Simulation summary

formula & space group & system & method & remark & result \\
\hline
H_i near the a-HfO2/a-In2O3 interface & - & 3.2 Å inside a-In2O3 from interface 1, coordinated by 1 O (q = +1) or 1 In (q = -1) & hybrid DFT (HSE06) & one site in one model & net spin moment (charge state -1) 0.00 μB; length of the H atom's shortest bond, to In (charge state -1) 1.765 Å; intrinsic atomic orbital (IAO) charge of the H atom (charge state -1) -0.16 e \\
OsAl & Pm-3m & Ga on Os's site & optB86b-vdW on r2SCAN geometries & not checked against measurements & solution energy (against bulk Ga and bulk Os) 0.45 eV \\
a-In-Zn-O (cation ratio In:Zn = 5:1) & - & O atom (bonded to 3 In; 1.88 Å from the defect) at interstitial H (charge +1; as a hydroxyl; nearest metals In at 2.6 Å, In at 2.8 Å, In at 2.9 Å, In at 2.9 Å and In at 3.1 Å) & DFT (r2SCAN) & not checked against measurements; a learned potential made the glass; without the cell's charged background, about 0.2 eV higher per unit of positive charge; with the core hole its sign may differ & initial-state O 1s binding-energy shift (relative to its element's mean in the defect-free film) 0.27 eV; initial-state O 1s binding-energy shift (relative to the same atom without the defect) 0.40 eV \\
gas-phase reaction Rh(iPr-amd)(chd) + H2 → RhH(chd) + HiPr-amd & - & chd: 1,3-cyclohexadiene, iPr-amd: N,N'-diisopropylacetamidinato & transition-state theory on ωB97M-V//PBE0-D3(BJ) & not checked against measurements; the saddle lies below the separated products; unsure, as CCSD(T) disagrees; oxidative addition wasn't searched & log10 of the rate per molecule in s⁻¹ under 100 Pa of the co-reactant (300 °C) -2.1; log10 of the rate per molecule in s⁻¹ under 100 Pa of the co-reactant (400 °C) -1.3 \\
surface reaction HCHO_ads → HCO_ads + H_ads on Ru(0001) with 11.8 × 10¹⁴ cm⁻² of preadsorbed O & - & supercell area of 1.02 nm² & r2SCAN+rVV10//rev-vdW-DF2 & not checked against measurements & reaction energy (each species adsorbed separately) -0.08 eV \\
hexagonal Ta5N6 & P63/mcm & iron in an interstitial position (Fe_{i}) & optB86b-vdW on r2SCAN geometries & not checked against measurements & solution energy (against bulk Fe) 2.46 eV \\
In-As bond breaking by HF(aq) in InAs modeled as an In(OH)2(H2O)-AsH2 cluster & - & microsolvated with 1 extra explicit H₂O, c(etchant) = 1 mol L⁻¹, new group adds to the metal first & ωB97M-V/C-PCM//B3LYP-D4 & this method missed its lab check; includes the metal's uptake of water; the metal may hold too few waters & Gibbs energy of the reactant complex relative to the separated reactants (25 °C) -5.7 kJ/mol; Gibbs energy of the first transition state relative to the separated reactants (In-F forms and H transfer, 25 °C) 9.3 kJ/mol; Gibbs energy of the first intermediate relative to the separated reactants (with the bond whole and a new group other than water on the metal, 25 °C) -35.9 kJ/mol; Gibbs energy of the second transition state relative to the separated reactants (3 H transfers, 25 °C) 79.2 kJ/mol; Gibbs energy of the second intermediate relative to the separated reactants (with the bond whole and a new group other than water on the metal, 25 °C) 31.6 kJ/mol; Gibbs energy of the third transition state relative to the separated reactants (In-As breaks, 25 °C) 21.6 kJ/mol \\
reconstructed, unterminated β-Si3N4(0001) slab & - & one impact of a neutral 25 eV N atom, normal incidence, aimed 0.1 Å from the highest Si atom, along a line passing 0.10 Å from Si 0.6 Å below the top and 1.66 Å from N at the top, slab at 0 K, depths measured down from the host's highest atom, negative above it & r2SCAN molecular dynamics & one trajectory, not a mean & kinetic energy of the projectile (at 0.5 fs) 25.03 eV; kinetic energy of the projectile (at 3.9 fs) 25.02 eV; kinetic energy of the projectile (at 7.3 fs) 24.82 eV; kinetic energy of the projectile (at 10.7 fs) 23.86 eV; kinetic energy of the projectile (at 14.2 fs) 3.87 eV; kinetic energy of the projectile (at 17.6 fs) 3.03 eV \\
a-In-Ga-O (cation ratio In:Ga = 1:5) & - & Ga atom (with a share of the trapped electrons; neighbours O at 1.95, 2.04 and 2.15 Å; nearest metal Ga at 2.50 Å; 1.75 Å from the defect) at an O vacancy holding one H (charge -1; as H on metal; the missing O was bonded to 3 Ga; nearest metals Ga at 1.8 Å, Ga at 1.8 Å, Ga at 2.0 Å, Ga at 3.3 Å and Ga at 3.6 Å) & DFT (r2SCAN) & such values missed their lab check; a learned potential made the glass; metals trap two of the electrons, and in HSE06 such forms are almost never as stable as charge +1 & quadrupole coupling C_Q of ⁷¹Ga -25.2 MHz; field-gradient asymmetry η 0.53 \\
single Ga adatom on uncoated InP(110) & - & - & transition-state theory on PBEsol with r2SCAN+rVV10's prefactor & the same calculation in r2SCAN+rVV10 missed its lab check on barriers & rate per path of hopping in the second easiest direction (25 °C) 540 s⁻¹; rate per path of hopping in the second easiest direction (100 °C) 44000 s⁻¹; rate per path of hopping in the second easiest direction (250 °C) 6.7e+06 s⁻¹; rate per path of hopping in the second easiest direction (400 °C) 1.1e+08 s⁻¹ \\
clean GaAs(110) & - & reaction Ga(CH3)3(g) → Ga(CH3)2* + CH3* (dissociative adsorption; Ga(CH3)2 goes to the N atom and CH3 to the Ga atom) at two bonded surface atoms (bare Ga and bare N), 1.35 nm² cell & r2SCAN+rVV10 & not checked against measurements; the adsorbed state is at another site & adsorption energy before reaction (negative if bound) -0.97 eV \\
gas-phase ion-pair formation e⁻ + V(NMe2)3 → V(NMe2)2⁻ + NMe2⁺ (rearranged) + e⁻ & - & - & r2SCAN-D4//ωB97X-D3(BJ) & not checked against measurements; a ground state's spin is unsure & thermochemical threshold energy at 0 K 8.72 eV \\